{"formula": "bare (0001)-oriented cobalt surface", "case": "F atom (in F5Mo; bonded to Mo, and to 2 Co of the surface; one of 2 alike) of the adsorbed product of the step MoF6 → MoF5* + F*, coverage 1.19 per nm²", "xc": "r2SCAN+rVV10", "remark": "the product may have lower forms", "bonded F–Mo distance [angstrom]": 2.12, "minimum adsorbate–substrate bond length d(F–Co) [angstrom]": 2.11, "longest F–Co(surf) bond length [angstrom]": 2.19, "Δz above the uppermost heavy atom of the adsorbate-free surface [angstrom]": 1.8}
{"formula": "bare W(110)", "case": "F atom (bonded to Mo; one of 3 alike) of intact adsorbed MoF6, coverage 0.88 per nm²", "xc": "r2SCAN+rVV10", "remark": "partly dissociated, with a bond stretched by over 18%; at best metastable, as a reacted form is lower", "bonded F–Mo distance [angstrom]": 1.86, "Δz above the uppermost heavy atom of the adsorbate-free surface [angstrom]": 3.4}